Cu diffusion along the Σ13 (31-40)[0001] symmetric tilt grain boundary in hcp Ru / PBEsol (remark: the same calculation in r2SCAN missed its lab check) / Cu_Ru–V_Ru pair migration barrier along [0001] 1.70 eV / Cu_Ru–V_Ru pair migration barrier along [5-720] 1.84 eV / Cu interstitial(cy) migration barrier along [0001] 1.76 eV / Cu interstitial(cy) migration barrier along [5-720] 2.12 eV
cubic magnesium oxide (MgO) [Fm-3m], Li dopant on a Mg site neighboring a Mg vacancy, 0 charge state, S = 1/2, near-C2v symmetry / DD-PBE0 on HSE06 geometries / total net spin on lithium atoms 0.01 electrons / total net spin on magnesium atoms -0.01 electrons / total net spin on oxygen atoms 1.00 electrons
otherwise H-passivated Ge(001)-2×1 surface, reaction SnH3* + H* → SnH2* + H2(g) (elimination from an adsorbed fragment; the group's H leaves with the other site's H) at the two atoms of one dimer (Ge-SnH3 and Ge-H), 2.56 nm² surface cell / r2SCAN+rVV10 (remark: the path's product lies well above the lowest) / zero-point energy correction to the reaction energy to the separated products -0.14 eV
amorphous multicomponent oxide with In, Ga and Zn cations in a mole ratio of 1:3:6, Ga atom (bonded to 4 O at 1.81 to 1.86 Å), non-defective cell, melt-quench realization 7 / r2SCAN (remark: such values missed their lab check; a learned potential made the glass) / ⁷¹Ga quadrupolar coupling constant C_Q -12.9 MHz / EFG asymmetry parameter η 0.24
hexagonal niobium disilicide (NbSi2) [P6_222], O diffusing interstitially, fast-diffusion direction, parallel to the (001) plane / RPBE + harmonic transition-state theory on rescaled r2SCAN geometries and vibrations (remark: not checked against measurements; reaching this path from the most stable site may cost more) / log10 of the diffusion coefficient in m²/s at 100 °C -12.4 / log10 of the diffusion coefficient in m²/s at 400 °C -10.0 / log10 of the diffusion coefficient in m²/s at 800 °C -8.8 / activation energy for diffusion from the Arrhenius slope at 400 °C 0.42 eV / base-10 logarithm of the Arrhenius prefactor for diffusion in m²/s at 400 °C -6.9
product complex of the gas-phase abstraction Ni(acac)2 + NH2 → Ni(CH3C(O)CHC(CH2)O)(acac) + NH3, quartet; acac: acetylacetonate / ωB97X-V / d(C–H) for the bond broken by the reaction 5.76 Å / C-H Mayer bond order (bond broken by the reaction) 0.00 / distance between the N and H atoms that become bonded in the reaction 1.02 Å / Mayer bond order of the new N–H bond made by the reaction 0.97
bimolecular gas-phase abstraction step Cl + B(CH3)3 → B(CH2)(CH3)2 + HCl / ωB97X-D3(BJ) / Cl–H internuclear separation for the new bond in the second-listed product 1.28 Å / Mayer bond order of the new Cl-H bond in the second product 0.99 / Hirshfeld charge of the chlorine atom in the second product -0.13 e
baddeleyite-type hafnia, S dopant on an O site neighboring an O vacancy, O sites: CN = 3 to Hf, d_avg = 2.08 Å, and CN = 3 to Hf, d_avg = 2.08 Å, M = 1 μB (q = +3), 0 μB (q = +2), metastable at q = +3 / r2SCAN (remark: it has rearranged away from the named sites; one charge is never the lowest (negative U); such energies were too low in their lab check) / Eem^vert (e⁻ capture, initial q = +3) 3.40 eV